{"formula": "volume diffusion of ruthenium in copper", "xc": "RPBE", "remark": "the same calculation in r2SCAN missed its lab check", "migration energy of the substitutional ruthenium–copper vacancy complex [eV]": 1.22}